First-principles data

When boron-doped wurtzite Al0.67Sc0.33N (16.7% of cation sites) ((0001) film, -3% biaxial strain, Al24Sc16B8N48 SQS cell, homogeneous polarization switching via the h-BN-like structure) is calculated with DFT (LDA), the spontaneous polarization (half the charge switched along c) is 119.1 μC/cm².
When Si–Si bond rupture on H₂O attack in aqueous medium (silicon represented by the cluster Si(OH)2F–SiH3) (associative mechanism, in pure water, 3 extra water molecules treated explicitly) is calculated with ωB97M-V/C-PCM//B3LYP-D4 (remark: this method missed its lab check), the Gibbs energy barrier at 25 °C (largest rise from the reactants or any minimum reached first) is 94.3 kJ/mol and the log10 of the Eyring rate per bond in s⁻¹ (25 °C, in pure water) is -3.7.
When interstitial Ti in diamond cubic Si [Fd-3m] (charge +2, spin 1, about C3v symmetry, nucleus: Si with 4 Si at 2.35 to 2.36 Å, 4.51 Å from the atom with the most spin, mean of 6 alike) is calculated with r2SCAN on HSE06 geometries, the net spin on the atom (in its Voronoi cell) is 0.004 electrons.
We ran PBE0-D3(BJ)/SMD//B3LYP-D4 on the aqueous cleavage of the Si-O bond of Si(CH2Cl)(OH)2-OSiH3 (a cluster model of a low-k film or a silane's monolayer) by OH⁻ (extra explicit waters: 3, etchant: 1 M, mechanism: associative) (remark: this method missed its lab check; the change with temperature is unreliable) and found that its log10 of the Eyring rate per bond in s⁻¹ (80 °C, 1 mol/L of etchant) is 3.9.
We ran rev-vdW-DF2//r2SCAN+rVV10 on NF3 adsorbed on hydroxylated monoclinic ZrO2(-111), with 4.5 bridging OH per nm² (coverage 0.75 per nm², reacted: split into NO (with O from the surface, unbound) and 3 × F (on Zr), 3 F-N bonds opened) (remark: not checked against measurements; other products may be lower) and found that its reactive adsorption energy from the gas (negative if exothermic) is -5.18 eV.
When a substitutional Re impurity at the Hf site in monoclinic HfO2 [P21/c] (μ_tot(q = +2) = 1 μB, μ_tot(q = +1) = 2 μB) is calculated with hybrid DFT (HSE06) (remark: the host also self-traps holes; such energies were too low in their lab check), the vertical emission energy if radiative (hole capture at charge +1) is 0.90 eV and the vertical photoionization energy (hole release from charge +2) is 2.86 eV.
We ran scalar-relativistic PBE0 on an isolated pair of neutral Xe and Pb atoms (lowest electronic state found, relative to the separate atoms) (remark: not checked against measurements) and found that its interaction energy (0.9 Å apart) is 613.4 eV, its interaction energy (1 Å apart) is 392.2 eV and its interaction energy (1.1 Å apart) is 255.1 eV.
We ran DFT (r2SCAN) on ZrO2 in the tetragonal P42/nmc structure with Gd replacing 12.5% of the cations, charge-balanced by vacancies on 3.12% of the O sites (in-plane cell vectors of the polar phase's (111) plane scaled by +2% biaxial strain, own orientation of lowest energy, one special quasi-random Zr28Gd4O62 cell) (remark: not checked against measurements; the tetragonal cell is distorted, and is tetragonal only on average) and found that its mean optical permittivity is 4.88.
When an O atom (bonded to 2 In and 1 Zn at 1.87 to 2.05 Å) in amorphous InGaZnO4 (defect-free, quenched sample 5) is calculated with DFT (r2SCAN) (remark: such values missed their lab check; a learned potential made the glass), the quadrupole coupling C_Q of ¹⁷O is 4.87 MHz and the field-gradient asymmetry η is 0.68.
We ran DFT (r2SCAN) on slip by 1/2[11-1] on the (112) plane in GaNi [Pm-3m] and found that its slip vector length is 2.492 Å.
We ran DFT (LDA) on the polar Pca2₁ phase of HfO2 with 6.25 cat.% La and 6.25 cat.% Nb (single-domain (001) epitaxial film at +2% in-plane biaxial strain, single Hf28La2Nb2O64 SQS, 1 ∥ long axis, 3 ∥ polarization defined relative to the fluorite phase) (remark: not checked against measurements) and found that its piezoelectric constant d33,f of a clamped film (along its normal) is -6.67 pm/V.
We ran DFT (r2SCAN) on the 90° Shockley partial dislocation in ZnTe [F-43m] (1/6⟨112⟩(111) slip system, line along ⟨110⟩, most stable core structure found, dipole array with a core–core distance of 20 Å) (remark: not checked against measurements; the cell has little or no gap, so it may not be converged) and found that its shortest Zn-Te bond (at the Zn core) is 2.56 Å, its longest Zn-Te bond (at the Zn core) is 2.80 Å and its Zn-Zn bond length (at the Zn core) is 2.60 Å.
When one Kr atom in Si32C16O48H32 supercell representing OSG (SiCOH) with one CH2 bridge per three oxygen bridges (site of lowest insertion energy in one supercell, nearest atom of the unperturbed glass 2.76 Å from its center, tightest contact Kr–H 2.89 Å, thermal motion neglected) is calculated with r2SCAN+rVV10 (remark: the glass is a bond-switching model), the harmonic wavenumber of the guest with the glass held still (highest mode) is 60 cm-1, the harmonic wavenumber of the guest with the glass held still (2nd highest mode) is 50 cm-1 and the harmonic wavenumber of the guest with the glass held still (3rd highest mode) is 30 cm-1.
We ran r2SCAN + a Boltzmann size-effect model on Rh2As [Fm-3m] (single-crystalline, (001) top surface, I ∥ [110], specularity parameter p = 0 at all surfaces) (remark: not checked against measurements; its bulk resistivity comes from a calculation that missed its lab check) and found that its square-wire resistivity at 295 K (5 nm wide) is 25.9 μΩ cm, its square-wire resistivity at 295 K (10 nm wide) is 15.0 μΩ cm and its square-wire resistivity at 295 K (20 nm wide) is 9.54 μΩ cm.
We ran rev-vdW-DF2 on the elementary step CH2CHCH2* → CH2CHCH* + H* on the Ni-terminated (100) surface of δ-Ni2Si (axes b < a < c) and found that its C-H distance in the transition state (breaking bond) is 1.99 Å, its magnitude of the transition state's imaginary frequency (rigid slab) is 341 cm-1, its net Bader charge on the adsorbate in the transition state is -0.42 e and its zero-point correction to the forward barrier is -0.17 eV.
When H2O adsorbed on Cu(100), with half a layer of Cl in fourfold hollows (c(2×2)) (non-dissociative adsorption, θ = 0.99 nm⁻²) is calculated with r2SCAN+rVV10, the net Bader charge on the adsorbate is 0.00 e and the work function change on adsorption is 0.06 eV.
We ran HSE06 (partly with r2SCAN force constants) + T-matrix and Boltzmann transport on a substitutional Li impurity at the Ga site in wurtzite GaN [P63mc] (q = -2, without phonon-carrier scattering, orientational average) (remark: the same calculation in r2SCAN missed its lab check on dopants that give free carriers; the defect's scattering is probably a little low) and found that its threshold defect concentration (lowering the lattice thermal conductivity at 300 K by 10%) is 9.8e+18 cm⁻³ and its threshold defect concentration (lowering the lattice thermal conductivity at 300 K by 50%) is 1.4e+20 cm⁻³.
We ran transition-state theory on rev-vdW-DF2//r2SCAN+rVV10 on the reaction O-[C2H6ClSi]* + MoCl5 → O-MoCl4* + [C2H6ClSi]Cl at a full inhibitor layer of dichlorodimethylsilane (bound by SiMe2Cl2 + H* → SiC2H6Cl* + HCl; 2.8 per nm²), less one molecule per cell, on non-crystalline SiO2 with 4.1 surface OH groups per square nanometer (surface cell area 1.45 nm², p = 10 Pa) (remark: not checked against measurements; from a constrained structure, not a true saddle; one patch of a glass that a learned potential made; the slab has a lower form; the true top may be higher; with estimated vibrations) and found that its log10 of the net rate per site in s⁻¹, ignoring competing reactions (250 °C) is -7.7, its log10 of the net rate per site in s⁻¹, ignoring competing reactions (400 °C) is -6.3 and its log10 of the net rate per site in s⁻¹, ignoring competing reactions (550 °C) is -5.3.
When N on O's site in amorphous In-Ga oxide (In:Ga = 1:1) (at an O site originally bonded to Ga at 1.84 Å, Ga at 1.84 Å, In at 2.18 Å, Fermi level at the conduction band minimum, against ½N2 and ½O2) is calculated with HISS (remark: a learned potential made the glass; not checked against measurements, and a related check on crystals missed; one site in one model), the formation energy (charge -1) is 3.97 eV.
We ran RPBE on rescaled rev-vdW-DF2 geometries on Hf_Co in FM Co(0001) (site depth 4.0 Å) (remark: the same calculation in rev-vdW-DF2 missed its lab check on pure metals) and found that its substitution energy (Hf taken from solid Hf, Co returned to ferromagnetic solid Co) is 0.06 eV.
We ran ωB97M-V//ωB97X-D3(BJ) on gaseous GeMe3(OH) (name: hydroxytrimethylgermane) (remark: not checked against measurements) and found that its vertical ionization energy is 9.93 eV and its adiabatic ionization energy is 9.15 eV.
When the gas-phase dissociation MePO3H2 → CH3PO2OH + H (parent molecule: methylphosphonic acid) is calculated with ωB97M-V//ωB97X-D3(BJ) (remark: not checked against measurements), the bond dissociation energy at 0 K is 4.85 eV.
We ran ωB97M-V/SMD//B3LYP-D4 on the aqueous cleavage of the Zn-O bond of Zn(OH)(H2O)2-OSn(OH)3 (a cluster model of an oxide of In, Ga, Zn or Sn, such as IGZO or ITO) by acid hydrolysis with H3O⁺ (3 further explicit waters, etchant at 1 mol/L, hydrolysis) (remark: this method missed its lab check; a structure keeps a stray imaginary mode; includes the metal's uptake of water; the metal may hold too few waters; forms with a further bridge, which can be much lower, were left out) and found that its electronic energy of the reactant complex relative to the separated reactants is -203.3 kJ/mol.
We ran DD-PBE0 on HSE06 geometries on interstitial C next to interstitial N in 4H-SiC [P63mc] (4H polytype, charge 0, spin 1/2, about C1 symmetry, nucleus: Si with 4 C at 1.84 to 1.89 Å, 2.75 Å from the atom with the most spin) (remark: this charge is never the stable one; the isotropic part lacks core polarization) and found that its isotropic ²⁹Si hyperfine coupling a is -103 MHz and its axial ²⁹Si hyperfine coupling b (A∥ = a + 2b) is -7.14 MHz.